{"formula": "rhombohedral AcCd2BiO6", "sg": "No. 146", "case": "(0001) plane strained biaxially by -3.6%", "xc": "DFT (PBEsol)", "strain energy [meV per atom]": 26.28, "mean in-plane stress σ_∥ (positive = tensile) [GPa]": -7.608}
{"formula": "Al8P7As", "sg": "Fmm2", "xc": "HSE06 hybrid DFT", "calculated VBM–CBM gap [eV]": 2.18}